Computed values

1. tetragonal gadolinium vanadate (I41/amd), under biaxial strain of -2% in the (110) plane: LAK net spin moment 1.17 μB/atom
2. tetragonal PtCd3Se3Te (P4/mmm): PET-MAD-S 1.6 (machine-learned potential) (remark: without LO-TO splitting) highest phonon wavenumber at q = 0 (without LO–TO splitting) 175 cm^-1